DFT results

According to DFT (r2SCAN), Ba$_{2}$Cu$_{2}$Cr$_{2}$Te$_{5}$S (Pm) has a D(E) averaged from about 0.4 eV below to about 0.4 eV above E$_{F}$ of 0.212 states/eV per atom, a spin polarization near the Fermi level of 88.29 % and a largest on-site spin moment of 3.315 μB. According to r²SCAN+D3(BJ)-ATM, Nb$_{2}$MoS$_{5}$Se (Cm) has a D(E) averaged from about 0.4 eV below to about 0.4 eV above E$_{F}$ of 0.607 states/eV per atom. At the hybrid DFT (HSE06) level, TiVAl2 (P4/mmm) shows a D(E) averaged from about 0.2 eV below to about 0.2 eV above E$_{F}$ of 0.419 states/eV per atom and an average v$_{F}$ of 4.775 10⁵ m/s. At the DFT-PBEsol level, Mg3Ga (Cmcm) shows a lattice parameter a of 3.299 Å, a unit cell dimension b of 11.19 Å, a cell parameter along the c axis of 8.843 Å, a ρ$_{calc}$ of 2.904 g/cm^3, a mean NN distance of 2.842 Å and a mean interatomic distance between magnesium and its 12 nearest neighbouring atoms of 3.113 Å.